Computed values

amorphous SiO2 film surface with an areal OH density of 4.1/nm², diethyl sulfide adsorbed, lateral cell area: 1.45 nm² / optB88-vdW//r2SCAN+rVV10 (remark: not checked against measurements; one patch of a glass that a learned potential made; the slab has a lower form) / molecular E_ads, negative for exothermic adsorption: -1.18 eV
clean W(110), MoF6 adsorbed on a full inhibitor layer of acetylacetone (enol) (bound by Hacac → C5H7O2* + ½ H2; 2.7 per nm²), lateral cell area: 1.48 nm² / r2SCAN+rVV10 (remark: not checked against measurements; it binds more strongly between the inhibitors; the adsorbed precursor is ionized, so this holds only at about one per cell) / molecular E_ads, negative for exothermic adsorption: -1.43 eV
bare Cu(111), H2 adsorbed on a full inhibitor layer of acetic acid (bound by AcOH → C2H3O2* + ½ H2; 6.7 per nm²), 1.48 nm² cell / optB88-vdW//r2SCAN+rVV10 (remark: r2SCAN+rVV10 missed its lab check on layers' densities and losses) / molecular E_ads, negative for exothermic adsorption: -0.05 eV
bare Ru(0001), tricarbonyl(2,3-dimethylbutadiene)ruthenium adsorbed on a full inhibitor layer of butanethiol (bound by BuSH → C4H9S* + ½ H2; 5.7 per nm²), 1.57 nm² cell / rev-vdW-DF2//r2SCAN+rVV10 (remark: not checked against measurements) / molecular E_ads, negative for exothermic adsorption: -0.39 eV
bare TiN(100), (1-ethyl-1,4-cyclohexadiene)(ethylbenzene)ruthenium adsorbed on a full inhibitor layer of butanethiol (bound by BuSH → C4H9S* + ½ H2; 5.6 per nm²), 1.78 nm² cell / rev-vdW-DF2//r2SCAN+rVV10 (remark: not checked against measurements; the reference layer relaxed to a lower form) / molecular E_ads, negative for exothermic adsorption: -0.47 eV
clean Mo(110), HfCl4 adsorbed on a full inhibitor layer of aniline (bound by aniline → C6H6N* + ½ H2; 2.6 per nm²), lateral cell area: 1.54 nm² / optB88-vdW//r2SCAN+rVV10 (remark: not checked against measurements) / molecular E_ads, negative for exothermic adsorption: -0.69 eV
a-Si3N4 with 4.3 NH2/nm² and 4.3 NH/nm², HfCl4 adsorbed on a full inhibitor layer of trichloro(propyl)silane (bound by Si(nPr)Cl3 + H* → SiC3H7Cl2* + HCl; 2.6 per nm²), less one molecule per cell,, lateral cell area: 1.16 nm² / HSE06-D3(BJ)//r2SCAN+rVV10 (remark: not checked against measurements; one patch of a glass that a learned potential made; the slab has a lower form) / molecular E_ads, negative for exothermic adsorption: -0.66 eV
amorphous Al2O3 film surface with an areal OH density of 7.2/nm², WOCl4 adsorbed, lateral cell area: 1.11 nm² / HSE06-D3(BJ)//r2SCAN+rVV10 (remark: not checked against measurements; includes a surface proton's move; one patch of a glass that a learned potential made; the slab has a lower form) / molecular E_ads, negative for exothermic adsorption: -1.96 eV
a-HfO2 (6.7 OH/nm²) after dissociative adsorption of MoOCl4 into MoOCl3* and Cl*, H2 adsorbed, lateral cell area: 1.19 nm² / rev-vdW-DF2//r2SCAN+rVV10 (remark: not checked against measurements; one patch of a glass that a learned potential made; the precursor's own reaction is doubtful; the reference surface relaxed to a lower form) / molecular E_ads, negative for exothermic adsorption: -0.03 eV
amorphous InGaZnO4 film surface with an areal OH density of 6.9/nm², HfCl4 adsorbed on a full inhibitor layer of butanethiol (bound by BuSH + OH* → C4H9S* + H2O; 5.2 per nm²), lateral cell area: 1.16 nm² / HSE06-D3(BJ)//r2SCAN+rVV10 (remark: not checked against measurements; one patch of a glass that a learned potential made; the slab has a lower form) / molecular E_ads, negative for exothermic adsorption: -0.59 eV